DFT results

crystal  system  functional  remark  energy relative to the bulk rutile (P42/mnm) phase and free H2O at 0 K [meV per cation]  energy of the crystal that it was cut from relative to the bulk rutile (P42/mnm) phase [meV per cation]
isolated GeO2(001) slab of 6 cation planes built from the α-PbO2-like Pbcn phase  Miller indices referred to a 4.3 × 5.3 × 4.8 Å cell, 2×1 surface cell, 2 H2O adsorbed per 46 Å² cell on each surface  r²SCAN+rVV10  not checked against measurements  244.0  99.7